{"compound": "(010)-oriented Hf2Nb2CN2 surface", "space_group": "Imm2, No. 44", "system": "11.2 Å slab", "method": "r2SCAN", "electronic density of states near the Fermi level (within about 0.2 eV) [states/eV per atom]": 0.426}
{"compound": "WMn2Ga", "space_group": "P4/mmm", "system": "(110) surface, 6.3 Å film", "method": "HSE06", "electronic density of states near the Fermi level (within about 0.2 eV) [states/eV per atom]": 0.395, "spin polarization near the Fermi level [%]": -13.08, "highest spin magnetic moment among all atomic sites [Bohr magnetons]": 3.664}
{"compound": "Zr2InAl", "space_group": "I-4m2", "system": "(100) surface, 6.2 Å film", "method": "PBEsol", "electronic density of states near the Fermi level (within about 0.2 eV) [states/eV per atom]": 0.939}
{"compound": "(100)-oriented Ru4NiSi5 surface", "space_group": "C2/m, No. 12", "system": "11.7 Å slab", "method": "HSE06", "electronic density of states near the Fermi level (within about 0.2 eV) [states/eV per atom]": 0.253}
{"compound": "(100)-oriented TaNb2C3 surface", "space_group": "P4/nmm, No. 129", "system": "9.4 Å slab", "method": "HSE06", "electronic density of states near the Fermi level (within about 0.2 eV) [states/eV per atom]": 0.240}
{"compound": "(10-10)-oriented Y3AuAl3Ge2 surface", "space_group": "P-62m, No. 189", "system": "12.1 Å slab", "method": "r²SCAN+SOC", "remark": "doubtful", "electronic density of states near the Fermi level (within about 0.2 eV) [states/eV per atom]": 0.440}
{"compound": "(100)-oriented Mg2InBi surface", "space_group": "Pmmn, No. 59", "system": "10.5 Å slab", "method": "PBEsol", "remark": "doubtful: the cell's symmetry or starting geometry may have kept it from a lower structure", "electronic density of states near the Fermi level (within about 0.2 eV) [states/eV per atom]": 0.425}
{"compound": "Ga8Sn", "space_group": "I4/mmm", "method": "HLE17", "electronic density of states near the Fermi level (within about 0.2 eV) [states/eV per atom]": 0.391}
{"compound": "Mg3In2Ga", "system": "slab cut parallel to the (010) plane, ~14 Å thick ({110} of the parent tetragonal lattice), outermost Ga replaced by Al", "method": "TM", "remark": "doubtful", "electronic density of states near the Fermi level (within about 0.2 eV) [states/eV per atom]": 0.422}
{"compound": "(100)-oriented Ga5Ge surface", "space_group": "Cmmm, No. 65", "system": "11.7 Å slab", "method": "r2SCAN", "remark": "doubtful", "electronic density of states near the Fermi level (within about 0.2 eV) [states/eV per atom]": 0.384}
{"compound": "BaSnBi2", "system": "slab cut parallel to the (001) plane, slab thickness of about 9 Å, indexed in the ordered cell, Bi atoms nearest the surface replaced with Sb", "method": "PBEsol", "electronic density of states near the Fermi level (within about 0.2 eV) [states/eV per atom]": 0.635}
{"compound": "(110)-oriented MgTi2Nb surface", "space_group": "P4/mmm, No. 123", "system": "4.7 Å slab", "method": "r²SCAN+SOC", "electronic density of states near the Fermi level (within about 0.2 eV) [states/eV per atom]": 1.370}